| formula | system | method | remark | integrated s spin density within the atom's PAW sphere [electrons] | p component of the local spin magnetization in the PAW sphere [electrons] | n_d↑ − n_d↓ in the atom's PAW sphere [electrons] |
|---|---|---|---|---|---|---|
| low-density a-InGaZnO4 (ρ = 4.75 g/cm³) | Zn atom (neighbours O at 1.92, 1.97, 2.00 and 2.00 Å; nearest metal Zn at 3.17 Å; 3.14 Å from the defect) at an O vacancy holding one H (charge 0; as H on metal; the missing O was bonded to 2 In and 1 Ga; nearest metals Ga at 1.8 Å, In at 2.0 Å, In at 3.0 Å, Zn at 3.1 Å and In at 3.8 Å) | LAK on r2SCAN geometries | a learned potential made the glass; this form is never the stable one in HSE06 | 0.001 | 0.002 | 0.004 |